DFT results

Q: What does r2SCAN+rVV10 give for the (100) surface of body-centred tetragonal (P42/mnm) ZnO (with water at a chemical potential of -1.0 eV from a free molecule's energy at 0 K, lowest termination found) (remark: this method missed its lab check)?
A: The excess surface energy is 0.82 J m⁻².